Computed values

Calculations on Cr₂Rh₆Ir (space group C2/m) with r2SCAN yield a nearest-neighbour Cr–Rh distance of 2.62 angstrom, a nearest-neighbour Cr–Ir distance of 2.65 angstrom and a Rh–Rh nearest-neighbor distance of 2.65 angstrom.